Calculated properties

With HSE06, we obtain for Ag3Cu5 in Cmmm, orthorhombic a formation enthalpy of 0.08 eV per atom.